Calculated properties

With r2SCAN meta-GGA, we obtain for the point defect Cl(C) in 4H-silicon carbide (4H polytype, charge -1, Cs symmetry, atom: the defect's Cl, with 4 Si as neighbours) a single-atom (Einstein) wavenumber (stiffest axis, with all other atoms held) of 303 cm-1, a single-atom (Einstein) wavenumber (middle axis, with all other atoms held) of 294 cm-1 and a single-atom (Einstein) wavenumber (softest axis, with all other atoms held) of 235 cm-1.

With DD-PBE0 on HSE06 geometries, we obtain for the point defect Co(i) in monoclinic hafnia (P2_1/c) (defect charge +3, spin quantum number 1, point symmetry close to -1 (Ci)) a net spin on all the Co atoms of 1.87 electrons, a net spin on all the Hf atoms of 0.00 electrons and a net spin on all the O atoms of 0.13 electrons.

Calculations on N on O's site in MgO (Fm-3m) (charge +2, spin 1/2, about C2v symmetry, nucleus: O with 1 N at 1.46 Å and 4 Mg at 1.98 to 2.29 Å, 1.46 Å from the atom with the most spin) with HSE06 hybrid DFT (remark: this charge is never the stable one) yield a principal ¹⁷O hyperfine value (smallest in size) of 8.93 MHz, a principal ¹⁷O hyperfine value (middle in size) of 12.6 MHz, a principal ¹⁷O hyperfine value (largest in size) of -61.8 MHz and a core-polarization part of the isotropic ¹⁷O hyperfine coupling of 17.4 MHz.

With r²SCAN-D4//ωB97X-D3(BJ), we obtain for the reaction GaHFCl(g) → GaHF(g) + Cl(g) (remark: not checked against measurements) a bond dissociation energy at 0 K of 4.30 eV.

Calculations on the aqueous-phase reaction of OH⁻ with Si(OH)3-SiH3 (Si cluster model) that breaks the Si-Si bond (1 M etchant, 2 more waters treated explicitly, associative channel) with PBE0-D3(BJ)/SMD//B3LYP-D4 (remark: this method missed its lab check) yield a Gibbs energy barrier at 25 °C (largest rise from the reactants or any minimum reached first) of 52.8 kJ/mol and a log10 of the Eyring rate per bond in s⁻¹ (25 °C, 1 mol/L of etchant) of 3.5.

With LC-ωPBE-D3(BJ)/SMD//B3LYP-D4 with no outer waters and a literature proton hydration energy, we obtain for the acid dissociation C4H5O5⁻ ⇌ C4H4O5²⁻ + H⁺ in aqueous solution (ligand, in any protonation state: L-malate) (remark: the same calculation in ωB97M-V/SMD missed its lab check; the method's mean absolute error on like measurements is 3.8 log units) a pKa at 25 °C of 12.0.

With r²SCAN on r²SCAN+rVV10 geometries, we obtain for a surface Ru atom (bonded to 9 Ru, and to C of the adsorbate; 0.1 Å above the adsorbate-free surface's top heavy atom; one of 2 alike) beside the adsorbed product of the step W(CO)5* → W(CO)4* + CO* (earlier: W(CO)6 dissociates at its bond to CO) on bare Ru(0001) (coverage 0.99 per nm²) (remark: the product may have lower forms) a Bader charge of Ru (ground state) of 0.08 e and a Bader charge of Ru (with the core hole, counting its charge) of -0.22 e.

Calculations on an O atom (bonded to 1 In and 2 Ga; 3.26 Å from the defect) at interstitial H (charge +1; as a hydroxyl; nearest metals Ga at 2.5 Å, Ga at 2.6 Å, In at 2.7 Å, Ga at 2.7 Å and In at 2.9 Å) in amorphous In-Ga oxide (In:Ga = 1:2) with r2SCAN meta-GGA (remark: such values missed their lab check; a learned potential made the glass; includes a lasting rearrangement of the glass) yield a quadrupole coupling C_Q of ¹⁷O of 3.09 MHz and a field-gradient asymmetry η of 0.21.

Calculations on the etch step (*O)2SiF2 + COF2(g) → (*O)SiF3 + *OCOF (COF2 breaking the Si-O back bond) on (0001) face of alpha-quartz SiO2 bearing 9.7 fluorine atoms per square nanometer (1.44 nm² supercell) with r²SCAN+rVV10 (remark: charges from the smooth valence density) yield a total Bader charge of the atoms that came from the gas (with the products adsorbed) of -0.28 e.

Calculations on tetragonal GeNiPd (P4/nmm) (structure optimized with r2SCAN) with PBEsol + Boltzmann transport with a constant mean free path (remark: not checked against measurements) yield a transverse orbital magnetoresistance Δρ/ρ (averaged over three axes, with field times mean free path at 100 T nm) of 1.4 %, a transverse orbital magnetoresistance Δρ/ρ (averaged over three axes, with field times mean free path at 1000 T nm) of 51 %, a longitudinal orbital magnetoresistance Δρ/ρ (averaged over three axes, with field times mean free path at 100 T nm) of 0.97 % and a longitudinal orbital magnetoresistance Δρ/ρ (averaged over three axes, with field times mean free path at 1000 T nm) of 31 %.

With ωB97M-V//ωB97X-D3(BJ), we obtain for gaseous SnCl2(AsH3) (name: (arsine)dichlorotin) a change in the cation's energy on relaxing from the neutral's geometry of -0.49 eV and a change in the anion's energy on relaxing from the neutral's geometry (the anion is in loosely held pieces) of -1.00 eV.

Calculations on the reaction O-[C3H9Si]* + Hf(NMe2)4 → O-Hf(NMe2)3* + [C3H9Si]NMe2 (Hf(NMe2)4 = tetrakis(dimethylamido)hafnium) at a full inhibitor layer of (dimethylamino)trimethylsilane (bound by SiMe3(NMe2) + H* → SiC3H9* + C2H7N; 3.0 per nm²), less one molecule per cell, on hydroxylated m-ZrO2(-111) slab carrying 4.5 bridging OH per nm² (surface cell area 1.33 nm², p = 10 Pa) with transition-state theory on ωB97M-V//r²SCAN+rVV10 (remark: not checked against measurements; from a constrained structure, not a true saddle; with estimated vibrations) yield a log10 of the rate constant of the reaction from the adsorbed state in s⁻¹ (250 °C) of -5.4.

With DFT (PBEsol), we obtain for an anatase TiO2 supercell of 8 formula units with 1 Y and 1 Sb substituting for Ti (most favorable arrangement found, P1 symmetry, no external stress, a ≤ b in the ideal anatase frame) (remark: not checked against measurements; functionals disagree on whether it's polar; the cell is polar, so this may be a frozen ferroelectric's response; includes local shifts around the defects) an ionic polarization from formal charges of 6.5 μC/cm².

With RPBE, we obtain for Al at the Σ3 (112)[1-10] symmetric tilt grain boundary in fcc Ir (one solute atom per 0.72 nm²) (remark: only its sign in r2SCAN was checked against measurements) a Rice-Wang change in the work of separation per solute atom (negative if embrittling) (solute at its most stable site on either fracture surface) of -0.40 eV.

Calculations on the perovskite compound BaZrO3 ((110) film at +2% biaxial strain, space group Ibam, pseudocubic axes a ≤ b, single domain at 0 K and fixed strain) with DFT (PBEsol) (remark: not checked against measurements) yield a lowest principal static permittivity of 52.1, a middle principal static permittivity of 78.9 and a highest principal static permittivity of 95.9.

Calculations on layered hexagonal phase of AlN with an yttrium cation fraction of 16.7%, constrained to stay flat (in-plane cell vectors of the wurtzite phase's (0001) plane scaled by +1% biaxial strain, one special quasi-random Al40Y8N48 cell) with r²SCAN+rVV10 yield a volume per cation site of 21.10 Å³, a c/a ratio of 1.412 and a mean in-plane stress (positive if tensile) of -19.6 GPa.